Simulation summary

## face-centered cubic cobalt, single vacancy (VCo), most stable configuration on the diffusion path
GGA-PBEsol results
total magnetization change on defect formation: -1.2 μ_B